Computed values

1. cuprite (red copper oxide), (Zn_Cu–V_O) defect complex, charge -1, atom: Cu with 1 O at 1.94 Å, 2 Cu at 2.34 to 2.38 Å and 1 Zn at 2.58 Å, 1.5 Å from the defect: PBEsol ΔSCF on r²SCAN geometries (remark: such values missed their lab check, which had only other elements; less sure, as charge may have moved towards the hole) Cu 2p binding energy shift with respect to the pristine bulk -0.49 eV
2. layered hexagonal AlN alloyed with Sr and Zr (4.17% and 4.17% of the cation sublattice, respectively), flat layers imposed, unstressed, disorder represented by a single Al44Sr2Zr2N48 quasirandom cell: DFT (PBEsol) (remark: not checked against measurements) a 3.358 angstrom, c-axis length 4.243 angstrom
3. cubic ordered Ga0.25Al0.75P (P-43m, #215), Hf_Al defect, atomically ordered alloy: r²SCAN with HSE06 band edges + a polaron self-interaction correction (remark: this method missed its lab check on levels) no-phonon line energy for hole trapping by the defect in charge state 0 1.74 eV, reorganization energy for hole capture by the q = 0 defect 0.10 eV, PL band width W(300 K) for hole capture by the 0 state 0.17 eV
4. Σ5 [001]-axis symmetric tilt grain boundary with (210) boundary plane in fcc Ir, uniaxially strained along the GB normal at 0 K with no lateral relaxation, 30-site bicrystal, minimum width 3.9 Å, GB spacing 13 Å: RPBE (remark: not checked against measurements; less sure, as a step didn't converge; the boundary gave way in part first, so it may depend much on the loading steps) (σ_max − σ_max,bulk)/σ_max,bulk, bulk pulled the same way in its primitive cell -35.3 %
5. Ti_i in amorphous HfSiO4, q = 0, ensemble mean over amorphous models, lowest-energy site in each: HSE06 on r²SCAN geometries (remark: not checked against measurements; a learned potential made the glass) E_sol (ref. free Ti atom) -3.74 eV
6. the reaction CH2C(O)CHC(CH2)O* + O* → CH2C(O)CHC(CH)O* + OH* on Rh(100): rev-vdW-DF2 breaking C-H bond distance at the TS 1.52 angstrom, r(H···O) of the newly forming bond in the transition structure 1.16 angstrom, magnitude of the imaginary vibrational wavenumber at the saddle point, slab kept rigid 1198 cm⁻¹, net atomic Bader charges summed over the adsorbate in the transition state -1.54 e, ZPVE correction to the forward barrier height -0.15 eV
7. 2H-MoS2 (P63/mmc), N on S's site next to Re on Mo's site, 2H polytype, at the measured lattice, charge 0, Cs symmetry, local vibrational mode: the highest of 4: r2SCAN meta-GGA ω_harm 588 cm⁻¹, harmonic vibrational frequency with the defect's ¹⁴N replaced by ¹⁵N 570 cm⁻¹
8. aminated monoclinic HfO2(001), with 3.8 bridging NH2 and 3.8 bridging OH per nm², O atom (bonded to C, and to Hf of the surface; accepting an H bond from N) of intact adsorbed HCOOH, coverage 0.95 per nm²: HSE06 ΔSCF on r²SCAN+rVV10 geometries (remark: its lab check passed, but had no case like this; the surface is metastable, as it has a lower form; at best metastable, as a reacted form is lower; less sure, as electrons probably drifted into a level that the hole pulls down) O 1s binding energy (referenced to the vacuum level of the adsorbate-free surface, calibrated to one measured line) 537.78 eV, O 1s core-level shift with respect to the substrate line 3.09 eV
9. HfC (Fm-3m), Ag migration by the vacancy mechanism, on Hf's site, paired with a vacancy of Hf: optB86b-vdW on r²SCAN geometries (remark: the same calculation in r2SCAN missed its lab check; an upper bound; a lower path may be missing) activation energy of diffusion at a fixed vacancy concentration 3.35 eV
10. amorphous Ga-Zn oxide (Ga:Zn = 2:1), O atom (bonded to 1 Ga and 2 Zn; 2.50 Å from the defect) at an O vacancy holding two H (charge 0; as two H on metals; the missing O was bonded to 2 Ga and 2 Zn; nearest metals Ga at 2.2 Å, Ga at 2.4 Å, Zn at 2.5 Å, Zn at 2.6 Å and Ga at 3.6 Å): LAK on r²SCAN geometries (remark: such values missed their lab check; a learned potential made the glass) ¹⁷O C_Q 4.97 MHz
11. amorphous InGaZnO4, Zn atom (bonded to 4 O; 3.46 Å from the defect) at an O vacancy with one H 3.5 Å away (charge -1; as H on metal; the missing O was bonded to 3 In and 1 Ga; the metals nearest to the vacant site are In at 1.6 Å, In at 1.8 Å, In at 2.2 Å, Zn at 3.5 Å and Ga at 3.6 Å): HSE06 on r²SCAN geometries (remark: such values missed their lab check; a learned potential made the glass; metals trap two of the electrons, and in HSE06 such forms are almost never as stable as charge +1) ⁶⁷Zn quadrupole coupling constant (C_Q) -14.9 MHz
12. monoclinic ZrO2 (P21/c), Pt on Zr's site, net spin 1 μB at charge -3 and 0 μB at charge -4, in a metastable form at charge -4: HISS (remark: one charge is never the lowest (negative U); it has rearranged away from the named sites) generalised configuration coordinate offset ΔQ between the -3 and -4 charge states 5.48 amu^½ Å, ΔR_max between charge states -3 and -4 0.33 angstrom
13. amorphous In-Ga oxide (In:Ga = 2:1), O atom (bonded to 1 In and 2 Ga; 2.56 Å from the defect) at interstitial H (charge -1; as H on metal; nearest metals Ga at 1.6 Å, In at 2.1 Å, Ga at 3.0 Å, Ga at 3.1 Å and Ga at 3.4 Å): r2SCAN meta-GGA (remark: such values missed their lab check; a learned potential made the glass; usually not the lowest form at this charge) ¹⁷O C_Q 4.59 MHz, quadrupolar asymmetry parameter ηQ 0.80
14. polar Pca2₁ phase of HfO2 with 6.25 cat.% La and compensating vacancies on 1.56% of O sites, Hf30La2O63 SQS (one configuration), (001) film strained biaxially by -3%, collective polarization reversal, o-t-o path: r²SCAN+rVV10 (remark: not checked against measurements; the tetragonal structure is distorted) energy barrier for polarization reversal 86.6 meV per formula unit, energy of the switched state relative to the initial state, with the dopant sites unchanged 59.8 meV per formula unit, c-axis spontaneous polarization, half the polarization change on switching 56.1 μC/cm2
15. hydroxylated α-Al2O3(0001) (15.3 bridging OH/nm²), Al atom (bonded to 3 N, and to O of the surface) of intact adsorbed Al(NMe2)3, adsorbed at a surface density of 0.73 × 10¹⁴ per cm²: HSE06 ΔSCF on r²SCAN+rVV10 geometries (remark: its lab check passed, but had no case like this) Al 2p3/2 core-level shift with respect to the substrate line -0.08 eV
16. reaction Ni(CH2CHCH2)(Cp)* → Ni(Cp)* + CH2CHCH2* on Ni-terminated δ-Ni2Si(100) (axes b < a < c) precovered with 22.9 Ni per nm², lateral cell area: 1.05 nm²: r²SCAN+rVV10//rev-vdW-DF2 (remark: the same calculation in rev-vdW-DF2 missed its lab check on clean surfaces' barriers; may include the slab's own magnetism; an adsorbate's ring lies on the surface, and has nearly left its metal; an adsorbed state may be short-lived; the barrier may be too high, as the path starts above the reactants' lowest state; the program warned about an electronic state; no saddle was found on the path) activation energy along the proposed path, from the adsorbed reactant 0.35 eV
17. Al-site P in the Σ5 (210)/[001] symmetric tilt GB of RuAl with the CsCl structure, 0.84 solute atoms/nm²: PBEsol + Landauer transport (remark: the same calculation in r2SCAN missed its lab check on pure metals' clean boundaries; may not be converged) solute-induced increase in specific grain boundary resistance 0.17 fΩ m², Sharvin-corrected specific resistance 1.87 fΩ m², mean electron reflectivity 71.4 %, conductance per area from the Landauer formula 0.3828 ×10¹⁵ S/m²
18. Al(CH3CH(CH2)CH3)2(N(CH3)2) adsorbed on Al-terminated D023-ZrAl3(110): rev-vdW-DF2 (remark: this method missed its lab check; some starts fell apart, so it may be short-lived) adsorption energy, with more negative values meaning stronger binding -2.04 eV, formation energy w.r.t. Al(s) + CH4(g) + NH3(g) + H2(g) 4.69 eV
19. AlN(0001) with 0.75 ML F (three per four top-layer Al atoms), recoil ejection of AlF2 from the surface, outward normal recoil on the AlF2 moiety as a whole, bridging ligands shared with neighbours included, surface coordination 3 Al-N/2 F-Al, Al 1.69 Å down from the highest atom, 1.00 nm² surface cell, 0 K: HSE06 on r²SCAN geometries (remark: not checked against measurements) rigid separation energy of neutral AlF2 from the surface (no atoms relaxed) 13.84 eV
20. adsorbate-free Ta(110), etch step CH3F(g) → CH3 (on 3 Ta) + F (on 3 Ta) (CH3F breaking its C-F bond), A = 1.23 nm² per surface cell: r²SCAN+rVV10 ZPVE correction to the activation barrier from the adsorbed state -0.10 eV, ZPVE correction to the saddle-point energy relative to isolated reactants -0.06 eV, change in zero-point energy on adsorption, before reaction 0.04 eV, ΔE_ZPE for the reaction, from isolated reactants to product -0.10 eV
21. bixbyite diindium trioxide (Ia-3, #206), N_O defect, q = -1, defect density 1×10²⁰ cm⁻³, without phonon-carrier scattering: PBEsol (partly with r²SCAN force constants) + T-matrix and Boltzmann transport (remark: the same calculation in r2SCAN missed its lab check on dopants that give free carriers; the defect's scattering is probably a little low) relative decrease in lattice thermal conductivity κL at 300 K 1.6 %, excess thermal resistivity at 300 K 1.3 m K/kW
22. MFM capacitor of tetragonal (P4mm) KNbO3 (001) with its Co-terminated CoAl(001) top and bottom electrodes shorted, 16 cation planes thick, ending in NbO2 below and KO above, CsCl-type CoAl strained to fit the film, abrupt single-domain model, polarized toward the top interface, planes counted from the interface that the polarization points away from: r²SCAN+rVV10 (remark: not checked against measurements) electronic density of states D(EF) in cation layer 13 0.0054 per eV per cation, electronic density of states D(EF) in cation layer 14 0.0011 per eV per cation, electronic density of states D(EF) in cation layer 15 0.11 per eV per cation, electronic density of states D(EF) in cation layer 16 0.020 per eV per cation
23. non-crystalline In-Ga oxide of metal composition In:Ga = 1:5, O atom (bonded to 1 In and 2 Ga; 3.72 Å from the defect) at an O vacancy holding two H (charge +2; as one H on metal and a hydroxyl; the missing O was bonded to 1 In and 2 Ga; nearest metals Ga at 1.8 Å, Ga at 1.9 Å, In at 2.5 Å, Ga at 3.2 Å and Ga at 3.6 Å): r2SCAN meta-GGA (remark: not checked against measurements; a learned potential made the glass; without the cell's charged background, about 0.2 eV higher per unit of positive charge; with the core hole its sign may differ) initial-state O 1s core-level shift (CLS) from the mean O binding energy in the defect-free film 0.21 eV, O 1s BE shift (initial state only, same atom, defective minus pristine) 0.14 eV
24. aqueous HF etching of the Ge-O bond in a Ge(GeH3)(OH)2-OGeH3 cluster modelling native germanium oxide, 3 extra explicit H2O, [etchant] = 1 M, associative pathway: ωB97M-V/SMD//B3LYP-D4 (remark: this method missed its lab check; the change with temperature is unreliable) largest free energy barrier at 80 °C measured from the reactants or any preceding minimum 64.8 kJ mol⁻¹, log10 k (Eyring, per bond, k in s⁻¹, 80 °C, 1 M etchant) 3.3